DFT results

clean (110) surface of molybdenum, diethylzinc adsorbed, 1.12 nm² supercell
functional: r²SCAN+rVV10
nearest-neighbour distance from the molecule's Zn to surface Mo: 2.58 Å
nearest-neighbour distance from the molecule's C to surface Mo: 2.37 Å
largest Zn-C bond stretch on adsorption: 15 %
net Bader charge of the adsorbed molecule: -0.44 e